## Pb4S2SeTe (11-20) surface (R3m, rhombohedral), t_film = 6.6 Å
GGA-PBE results
E_vac − E_CBM: 3.89 eV

## Al2PAs (11-20) surface (R3m, rhombohedral), t_film = 4.0 Å
HSE03 results
E_vac − E_CBM: 3.57 eV